Calculated properties

Calculations on Ti2AlC (#194) (MAX phase, [-12-10] shear in the (10-10) plane with the other five stress components relaxed) with DFT (r2SCAN) yield a strain energy at 1.4% shear strain of 1.1 meV/atom, a strain energy at 3.5% shear strain of 6.8 meV/atom, a strain energy at 7% shear strain of 27.1 meV/atom, a strain energy at 10.5% shear strain of 60.0 meV/atom, a strain energy at 14% shear strain of 104.6 meV/atom and a strain energy at 17.5% shear strain of 158.6 meV/atom.
Calculations on an O atom (bonded to 4 In; 2.78 Å from the defect) at an O vacancy (charge 0; the missing O was bonded to 3 In; nearest metals In at 1.8 Å, In at 2.0 Å, In at 2.6 Å, In at 3.5 Å and In at 3.8 Å) in In2O3 in the amorphous state with DFT (r2SCAN) (remark: such values missed their lab check; a learned potential made the glass; the structure isn't a minimum in HSE06) yield a ¹⁷O quadrupolar coupling constant C_Q of 2.17 MHz and a quadrupolar asymmetry parameter η_Q of 0.09.
With hybrid DFT (HSE06), we obtain for a Na_Zn-Cu_Zn pair in ZnO (charge 0, spin 1, about Cs symmetry, nucleus: Cu with 4 O at 1.84 to 1.93 Å, part of the defect and with the most spin) (remark: transition-metal guests' couplings missed their lab check; much of the isotropic part may be the PAW potential's error; the orbital term is left out, and may be large) a ⁶³Cu isotropic hyperfine constant of -275 MHz.
With RPBE//rev-vdW-DF2, we obtain for the reaction IrCp(CO)2* + O* → IrCp(CO)* + CO2* on Ir(111) precovered with 7.4 O per nm² (A = 1.61 nm²) (remark: the barrier may be far too high, as the path may not begin at the reactant's lowest pose) an activation energy E_a (reference: reactants adsorbed separately) of 1.18 eV.
Calculations on a Si_C-Cl_C pair in 4H-SiC (4H polytype, charge +2, spin 1/2, on the hexagonal site of C and the quasi-cubic site of C, about Cs symmetry, nucleus: C with 4 Si at 1.87 to 1.90 Å, 4.37 Å from the atom with the most spin, mean of 2 alike) with r²SCAN on HSE06 geometries yield a site spin magnetisation (Voronoi-cell integration) of 0.013 electrons.
Calculations on the gas-phase dissociation ScCl3(py)⁺ → ScCl2(py) + Cl⁺ (py: pyridine) with ωB97M-V//ωB97X-D3(BJ) (remark: not checked against measurements) yield an energy change on dissociation at 0 K of 8.44 eV.
Calculations on SiCl4 on CO-covered, Si-terminated Mo3Si(110) (CO coverage 3.0 nm⁻²) (A = 1.35 nm²) with RPBE//rev-vdW-DF2 (remark: the same calculation in rev-vdW-DF2 missed its lab check on clean surfaces) yield an adsorption energy E_ads (negative = bound) of 0.33 eV and an adsorption energy relative to that on the clean surface (positive = destabilized) of 0.03 eV.
With harmonic transition-state theory on RPBE//rev-vdW-DF2, we obtain for the reaction Mo(CH2CHCH2)Cp(CO)2* → Mo(CH2CHCH2)(CO)2* + (Cp)* on Mo(321) precovered with 1.8 (Cp) per nm² (A = 1.67 nm²) (remark: an adsorbate's ring lies on the surface, and has nearly left its metal; it may split as it lands; the barrier may be far too high, as the path may not begin at the reactant's lowest pose; a lower path, on which other bonds change too, may exist; only an estimate, as no saddle converged; may be too fast, as any rise to the separated fragments isn't counted) a log10(k_f/s⁻¹) at 200 °C of -35.9, a log10(k_f/s⁻¹) at 300 °C of -26.9 and a log10(k_f/s⁻¹) at 400 °C of -20.6.
With r²SCAN+rVV10//rev-vdW-DF2, we obtain for the elementary step CH3CH2I(ad) → CH3CHI(ad) + H(ad) on acac-modified Ru(0001) (ligand density 2.5 nm⁻²) (1.59 nm² cell, acac: acetylacetonate) (remark: the same calculation in rev-vdW-DF2 missed its lab check on clean surfaces' barriers; the barrier may be too high, as the path starts above the reactants' lowest state; the clean surface's cell may differ in width; the clean surface's value is doubtful) a change in transition-state energy from the clean surface, with both energies relative to the gas of 1.83 eV.
With harmonic transition-state theory on optB88-vdW//rev-vdW-DF2, we obtain for the reaction SiH2N(CH3)2* → N(CH3)2* + SiH2* on Ni/Si-terminated NiSi(010) (axes b < a < c) (remark: the same calculation in rev-vdW-DF2 missed its lab check on barriers) a log10(k_f/s⁻¹) at 200 °C of 11.3, a log10(k_f/s⁻¹) at 300 °C of 11.6, a log10(k_f/s⁻¹) at 400 °C of 11.9 and a log10 of the backward rate constant in site⁻¹ s⁻¹ at 300 °C and unit coverages of 9.8.
With r²SCAN-D4/SMD//B3LYP-D4, we obtain for the oxidation of the In–P bond in the InP cluster model In(OH)2(H2O)-PH2 by HO2⁻ in water (microsolvated by 3 additional H2O, c(etchant) = 1 mol/L, oxidation in multiple steps) (remark: this method missed its lab check; includes the metal's uptake of water; the metal may hold too few waters) a free energy of the third transition state (In-P bond breaking with hydrogen transfer) with respect to the isolated reactants at 25 °C of -326.1 kJ/mol.
Calculations on cubic ZnS (F-43m) with Al on 6.25% of the Zn sites (1.6×10²¹ cm⁻³) (periodic array of neutral dopants, at the undoped r2SCAN lattice, no spin-orbit coupling) with DFT (r2SCAN) (remark: the same calculation in HSE06 missed its lab check) yield a computed change in E_g on adding as many electrons to the undoped host in jellium of -0.031 eV.